Computed values

MnNaF$_{4}$ [C2/c] / HSE / maximum local moment m$_{max}$ 3.23 μB / saturation magnetic polarisation J$_{s}$ 0.00 T / ferromagnetic stabilization energy relative to the lowest competing magnetic order -1 meV per magnetic atom [lab value: MnNaF4 (P21/c): ordered moment = 3.52 μB (for Mn, neutron diffraction)]
NiCoMg [Cmcm] / r²SCAN / crystallographic density D$_{x}$ 6.00 g/cm^3 / decomposition energy (negative if stable) 32 meV per atom / cohesive energy per atom 3.76 eV atom⁻¹ / density of states at the Fermi level 0.60 per eV per atom
LiAgO2 [Imm2] / r2SCAN+rVV10 / E$_{form}$ -0.84 eV atom⁻¹
PtCu$_{2}$Cl$_{6}$ [C2/m] / r2SCAN+rVV10, under hydrostatic pressure / bulk modulus from hydrostatic compression 16 GPa